DFT results

| Crystal | Symmetry | Case | Method | Remark | Result |
|---|---|---|---|---|---|
| Ca3MgS4 | P4/mmm | Cl on S's site | a hydrogen-like model (on r2SCAN+rVV10's band mass) | a hydrogen-like estimate | defect's deepest level by HSE06, from the nearer band edge 0.01 eV; dopant donor level below the conduction-band bottom, by HSE06 0.01 eV |
| As7BiGa8 | F-43m | hafnium substitutional on gallium | a hydrogen-like model (on r2SCAN's band mass) | a hydrogen-like estimate | defect's deepest level by HSE06, from the nearer band edge 0.00 eV; Hf's donor level below the conduction-band bottom, by HSE06 0.00 eV |
| ruthenium tetroxide (RuO4) | P-43n | hydrogen interstitial | the study of a defect in HSE06 (with r2SCAN+rVV10's lattice and size correction) | - | defect's deepest level by HSE06, from the nearer band edge 1.61 eV; interstitial hydrogen's donor level below the conduction-band bottom, by HSE06 2.16 eV; formation energy of interstitial H⁺ at the valence-band top, from H2 gas, by HSE06 -1.98 eV |
| 2H-tungsten disulfide | - | aluminum interstitial | the study of a defect in HSE06 (with r2SCAN+rVV10's lattice and size correction) | - | defect's deepest level by HSE06, from the nearer band edge 0.40 eV |
| wurtzite GaN | P63mc | interstitial Fe | the study of a defect in HSE06 (with r2SCAN's lattice and size correction) | - | defect's deepest level by HSE06, from the nearer band edge 1.26 eV |
| Ca6O8Sn | Fm-3m | antimony substitutional on calcium | the study of a defect in HSE06 (with r2SCAN's lattice and size correction) | - | defect's deepest level by HSE06, from the nearer band edge 2.44 eV |
| NS3Sm3 | Pnma | hydrogen interstitial | a hydrogen-like model (on r2SCAN's band mass) | a hydrogen-like estimate; 4f levels left out | defect's deepest level by HSE06, from the nearer band edge 0.02 eV; interstitial hydrogen's donor level below the conduction-band bottom, by HSE06 0.02 eV |
| Ba3SbAs | P21/c | S on As's site | the study of a defect in HSE06 (with r2SCAN+rVV10's lattice and size correction) | - | defect's deepest level by HSE06, from the nearer band edge 0.15 eV; S's donor level below the conduction-band bottom, by HSE06 0.15 eV |
| CaFe2O4-type strontium indate | - | hafnium substitutional on strontium | the study of a defect in HSE06 (with r2SCAN's lattice and size correction) | - | defect's deepest level by HSE06, from the nearer band edge 0.21 eV |
| Bi2SSe2 | Pnma | tungsten substitutional on bismuth | the study of a defect in HSE06 (with r2SCAN+rVV10's lattice and size correction) | - | defect's deepest level by HSE06, from the nearer band edge 0.78 eV |
| O19Sr7W4 | C2/m | fluorine substitutional on oxygen | the study of a defect in HSE06 (with r2SCAN's lattice and size correction) | - | defect's deepest level by HSE06, from the nearer band edge 0.35 eV; F's donor level below the conduction-band bottom, by HSE06 0.35 eV |
| ZB indium phosphide | - | iron interstitial | the study of a defect in HSE06 (with r2SCAN's lattice and size correction) | - | defect's deepest level by HSE06, from the nearer band edge 0.63 eV |
| bixbyite indium(III) oxide | Ia-3 | tungsten substitutional on indium | the study of a defect in HSE06 (with r2SCAN's lattice and size correction) | - | defect's deepest level by HSE06, from the nearer band edge 0.37 eV |
| CuGaSeS | I212121 | Zr on Ga's site | the study of a defect in HSE06 (with r2SCAN's lattice and size correction) | - | defect's deepest level by HSE06, from the nearer band edge 0.53 eV; Zr's donor level below the conduction-band bottom, by HSE06 0.53 eV |
| ordered Ga0.75Al0.25N | Pm | oxygen substitutional on nitrogen | a hydrogen-like model (on r2SCAN's band mass) | a hydrogen-like estimate | defect's deepest level by HSE06, from the nearer band edge 0.04 eV; dopant donor level below the conduction-band bottom, by HSE06 0.04 eV |
| TiSn4O10 | P-1 | interstitial Co | the study of a defect in HSE06 (with r2SCAN's lattice and size correction) | - | defect's deepest level by HSE06, from the nearer band edge 1.67 eV |
| Mg6SSe5 | C2/m | antimony substitutional on magnesium | the study of a defect in HSE06 (with r2SCAN's lattice and size correction) | - | defect's deepest level by HSE06, from the nearer band edge 0.22 eV |
| strontium zinc tungstate (Sr2ZnWO6) | P21/c | strontium interstitial | the study of a defect in HSE06 (with r2SCAN's lattice and size correction) | - | defect's deepest level by HSE06, from the nearer band edge 0.85 eV |
| tetradymite (Bi14S8Te13) | - | chlorine substitutional on tellurium | a hydrogen-like model (on r2SCAN+rVV10's band mass) | a hydrogen-like estimate | defect's deepest level by HSE06, from the nearer band edge 0.00 eV; Cl's donor level below the conduction-band bottom, by HSE06 0.00 eV |